| Crystal | Case | Theory | Remark | Overall barrier (largest rise from any state to a later one, desorption included) [eV] |
|---|---|---|---|---|
| H-terminated Si(111) with one H per top-layer Si atom | etch step (*Si)3SiH + F2(g) → (*Si)3SiF + HF(g) (F2 replacing H), periodic surface cell, 1.15 nm² in area | HSE06-D3(BJ)//r2SCAN+rVV10 | r2SCAN+rVV10 missed its lab check on barriers; a lower path may exist; no saddle was found | 0.12 |